DFT results

r2SCAN predicts that SrNi2P4 (space group I4/mmm) has an absorption of a small sphere in water (400 to 700 nm) of 15 μm²/μm³ and an absorption of a small sphere in water (700 to 1350 nm) of 8.6 μm²/μm³. r2SCAN gives PtSbSe (space group P3m1) a mean Bader charge (Pt) of -0.47 e, a mean Bader charge (Sb) of 0.80 e and a mean Bader charge (Se) of -0.33 e.